{"compound": "HfNb2MoC4", "space_group": "P2/m", "method": "r2SCAN+SOC", "DOS near EF (about ±0.2 eV) [states/eV per atom]": 0.327}
{"compound": "SnPbSi2O8", "space_group": "C2/m", "system": "lattice fixed to that of SnGeSi2O8", "method": "B1WC", "calculated Eg (direct) [eV]": 4.148}